With HISS, we obtain for V_O near the interfaces of SiO2 on polar-terminated Al0.25Ga0.75N (5.9 Å into the amorphous SiO2 from interface 1, the metal face, (0001), of Al0.25Ga0.75N against SiO2, total charge 0, reaction: among the atoms of Si-Si + a free H atom, a step that forms Si-H) (remark: one path at one site in one model; a more direct path may be much lower; the start was held apart, and is no minimum; a doubtful saddle; no saddle lies above both ends; not checked against measurements) a ΔE‡ (forward) of 0.00 eV.